Simulation summary

o-HfO2 (Pca2_1), Mg-Ta pair (MgHf–TaHf), ground-state configuration in each charge state
functional: HSE06
remark: not checked against measurements
relaxation volume in charge state -2 with the Fermi level at the valence band maximum: 1.4 Å^3
relaxation volume for q = -2, EF at the CBM: -1.4 Å^3

unsupported 8-cation-layer (101) slab cleaved from ferroelectric o-ZrO2 (Pca21), polar axis along c, 1×2 cell, F⁻ adsorption on the positive face and F-for-O substitution on the negative face, 3 of each per 74 Å² cell
functional: one-shot HSE06 on r²SCAN+rVV10 orbitals and geometries
remark: this method missed its lab check; the k-mesh can miss a band edge
ionisation energy from the bulk band edge (polarisation's negative face): 8.08 eV

CH3OH* + O* → CH3O* + OH* on Ru(0001) (5.9 O/nm² precoverage), supercell area of 1.02 nm²
functional: rev-vdW-DF2
remark: this method missed its lab check on clean surfaces' barriers
barrier height from the separately adsorbed reactants: 0.36 eV
activation barrier for the back reaction starting from separately adsorbed products: 0.06 eV
ΔΔE_TS (covered − clean, each vs. gas phase): 0.29 eV

gaseous Ta(SH)3, name: tris(sulfanyl)tantalum
functional: G0W0@ωB97X-D3(BJ)//ωB97X-D3(BJ)
remark: not checked against measurements; a ground state's spin is unsure
binding energy of occupied level 1, counted from the highest, with levels of like energy grouped: 7.5 eV
binding energy of occupied level 2, counted from the highest, with levels of like energy grouped: 9.9 eV
binding energy of occupied level 3, counted from the highest, with levels of like energy grouped: 10.7 eV
binding energy of occupied level 4, counted from the highest, with levels of like energy grouped: 11.7 eV
binding energy of occupied level 5, counted from the highest, with levels of like energy grouped: 12.3 eV
binding energy of occupied level 6, counted from the highest, with levels of like energy grouped: 14.5 eV

reaction Ni(CH2CHCH2)(Cp)* → Ni(CH2CHCH)(Cp)* + H* on Ni-terminated δ-Ni2Si(100) (axes b < a < c) precovered with 2.9 N(CH3)2 per nm², supercell area of 1.05 nm²
functional: r²SCAN+rVV10//rev-vdW-DF2
remark: the same calculation in rev-vdW-DF2 missed its lab check on clean surfaces' barriers; the surface itself rearranges; the layer rearranges into a higher form than its reference, and a lower one may exist
apparent activation energy relative to the gas-phase reactant: -0.87 eV

one C atom on free-standing pristine graphene, at the transition state for passing through
functional: r²SCAN+rVV10
remark: bonds of the sheet break open; changing places with one of the sheet's atoms may be far easier; changing places with one of the sheet's atoms is probably far easier
total spin moment Ms: 0.00 Bohr magnetons

wurtzite AlN, Hf-vacancy pair (HfAl–VN), charge 0, spin 1, about Cs symmetry, nucleus: N with 4 Al at 1.87 to 1.92 Å, 3.63 Å from the atom with the most spin, mean of 2 alike
functional: r²SCAN on HSE06 geometries
remark: in a test radical the isotropic part was over 25% off the all-electron value
¹⁴N isotropic hyperfine coupling constant: 10.4 MHz
¹⁴N anisotropic hyperfine constant b (A∥ = a + 2b): 1.31 MHz

bond-breaking step that turns adsorbed Hf(NH3)I into adsorbed Hf(NH2)I plus hydrogen adatom on Hf/N-terminated HfN(100)
functional: RPBE//rev-vdW-DF2
remark: this method puts whole depositions too far uphill
reaction energy with each species adsorbed separately: -1.54 eV

Ba-doped antipolar orthorhombic Pbca HfO2 with 6.25% Ba on the cation sites and 3.12% charge-compensating O vacancies on the O sites, epitaxially strained to the (111) plane of the polar phase at +2% biaxial strain, in its own lowest-energy orientation, single Hf30Ba2O62 SQS
functional: LDA
remark: not checked against measurements
film energy relative to the polar orthorhombic phase (Pca2_1) film: -10.5 meV per formula unit

reduced-density amorphous InGaZnO4 (ρ = 4.75 g cm⁻³), In atom (neighbours O at 2.09, 2.11, 2.14, 2.14 and 2.29 Å; nearest metal Ga at 3.08 Å; 3.05 Å from the defect) at an O vacancy with two H 3.0 Å away (charge +1; as H2; the missing O was bonded to 1 Ga and 2 Zn; the metals nearest to the vacant site are Ga at 1.8 Å, Zn at 2.6 Å, Zn at 2.8 Å, In at 3.1 Å and Ga at 3.7 Å)
functional: r²SCAN
remark: not checked against measurements; a learned potential made the glass; the structure isn't a minimum in HSE06; this method's Ga and In couplings were 30 to 70% too small in two measured radicals; the isotropic part lacks core polarization; this form is never the stable one in HSE06
¹¹⁵In isotropic hyperfine coupling constant: -22.9 MHz
smallest-magnitude eigenvalue of the In-115 hyperfine matrix: -20.6 MHz
¹¹⁵In hyperfine coupling tensor principal component (intermediate in magnitude): -23.3 MHz
principal ¹¹⁵In hyperfine coupling constant of greatest magnitude: -24.8 MHz

second intermediate in the aqueous cleavage of the Si-O bond of SiF3-OH by H2PO4⁻, 3 further explicit waters, etchant at 1 mol/L, associative path; at this point: adduct
functional: B3LYP-D4/C-PCM
Si-O bond distance (bond to the leaving group): 1.848 Å

bare θ-TaN(0001), ending in Ta, N atom (in C4H12NSi; bonded to 2 C and Si, and to Ta of the surface) of reacted SiMe3(NMe2) (split into C4H12NSi (on Ta), CH2 (on Ta) and H (on Ta)), coverage 1.12 per nm²
functional: PBEsol ΔSCF on r²SCAN+rVV10 geometries
remark: its lab check passed, but had no case like this; the surface is metastable, as it has a lower form; other products may be lower
EB(N 1s) (EF = 0, calibrated to one experimental line): 399.19 eV
N 1s chemical shift referenced to the substrate's own N 1s line: 0.97 eV

substitutional P at the Si dangling-bond site (three N neighbours) near the interface between Si3N4 and the polar faces of Al0.25Ga0.75N, a-Si3N4/Al0.25Ga0.75N(000-1) N-face, interface 2, 5.1 Å into the a-Si3N4
functional: r²SCAN
remark: one site in one model; one charge is only metastable; the glass itself may hold the carrier; a nearby site is lower; a lower state of another sort isn't counted; the same calculation in HSE06 missed its lab check
E(+1/0) − EV, with EV of Al0.25Ga0.75N: 0.70 eV

GaN with dual cation substitution by Ca (8.33%) and Hf (8.33%) in the layered-hexagonal (h-BN-type) phase, layers held planar, in-plane lattice fixed to that of wurtzite (0001) at -2% biaxial strain, one Ga40Ca4Hf4N48 special quasirandom structure
functional: r²SCAN+rVV10
effective coordination number of nitrogen: 3.0
mean bond length around N: 1.861 Å

parallel bilayer of CdCl2 in AbC CaB stacking, site letters run upward through the stack, cations lowercase and anions uppercase
functional: optB86b-vdW
remark: not checked against measurements
relative energy with respect to AbC AbC stacking: 63.48 meV per unit cell
spacing of the atomic planes bounding the van der Waals gap: 3.590 Å

initially bare rutile GeO2(110) surface at HF coverage of 2.8 nm⁻², 1.07 nm² supercell
functional: r²SCAN+rVV10
remark: sensitive to the slab's thickness
initial-state mean Bader charge of the surface germanium atoms that go on to bond 1 added F: 2.52 e
mean Bader charge of surface Ge bonded to 1 added F, after modification: 2.61 e
average backbond length to O before the modification for surface Ge bound to 1 of the added F (intact backbonds only): 1.852 Å
mean Ge–O back-bond length after modification, intact back bonds of surface Ge bonded to 1 added F: 1.917 Å

an interstitial O2 molecule in amorphous In-Ga-Zn oxide (In:Ga:Zn = 1:1:2), mean over sites beside voids
functional: r²SCAN
remark: a learned potential made the glass; not checked against measurements, and a related check on crystals missed
defect correlation energy U_eff: 0.04 eV

the aqueous reaction Si(OH)2(CH3)2 + H2O → CH4 + Si(OH)3(CH3), undissociated molecules at 1 mol/L in pure water, no explicit solvent
functional: r²SCAN-D4/SMD//B3LYP-D4
remark: checked against only a few measurements
G(products) − G(reactants) at 25 °C: -109.5 kJ mol⁻¹

CoCp2 adsorbed on bare MgO(100), undissociated, 0.71 molecules/nm²
functional: ωB97M-V//r²SCAN+rVV10
remark: not checked against measurements
adsorption energy (negative if bound): -0.60 eV

amorphous Ga-Zn oxide (Ga:Zn = 1:1), Zn atom (bonded to 5 O; 2.95 Å from the defect) at interstitial H (charge -1; as a hydroxyl; nearest metals Zn at 2.3 Å, Zn at 2.4 Å, Ga at 2.6 Å, Zn at 2.9 Å and Ga at 2.9 Å)
functional: LAK on r²SCAN geometries
remark: such values missed their lab check; a learned potential made the glass; metals trap two of the electrons; includes a lasting rearrangement of the glass
QCC C_Q for Zn-67: -17.1 MHz

Mo (Im-3m), ordered alloy with Ru on 1 of 16 Mo sites, neutral Mo15Ru cell of symmetry Pm-3m, in tension along [100], other stresses relaxed
functional: r²SCAN
transverse strain ε_[010] under an applied tensile strain of 1%: -0.3 %
transverse strain ε_[010] under an applied tensile strain of 2.5%: -0.6 %
transverse strain ε_[010] under an applied tensile strain of 5%: -1.3 %
transverse strain ε_[010] under an applied tensile strain of 7.5%: -1.9 %
transverse strain ε_[010] under an applied tensile strain of 10%: -2.6 %
transverse strain ε_[010] under an applied tensile strain of 11.2%: -3.0 %

amorphous oxide with a metal composition of In:Ga:Zn = 2:1:3, O atom (neighbours Ga at 1.85 Å (which has 4 O), In at 2.19 Å (6 O), In at 2.24 Å (6 O), In at 2.39 Å (6 O)), pristine structure from quench run 1, 1 eV line broadening, absolute energy scale set by the measured peak of ZnO
functional: r²SCAN with a full core hole
remark: such values missed their lab check; a learned potential made the glass
photon energy at which the O K-edge absorption cross section first reaches 0.25 Mb: 532.24 eV
absorption-weighted mean photon energy ⟨E⟩ at the O K edge from 528 to 548 eV: 538.18 eV
O K-edge XAS peak position (1st of 2 peaks): 534.0 eV
hν at the 2nd of 2 O K-edge absorption maxima: 537.6 eV

11.2 Cl/nm² adsorbed on the initially bare 4H-SiC (11-20) surface, reaction 1/2 Cl2(g) → Cl(surface), 1.07 nm² supercell
functional: RPBE//r²SCAN+rVV10
remark: r2SCAN+rVV10 missed its lab check on metals; a rebuilt layer, which a real surface needn't reach
cumulative average reaction energy up to this coverage, starting from zero: -1.57 eV
average reaction energy from 7.5 per nm² to this coverage: -1.34 eV

reaction C2H5* + O* → CH3CH* + OH* on the Rh(100) surface
functional: RPBE//rev-vdW-DF2
barrier height from the separately adsorbed reactants: 0.84 eV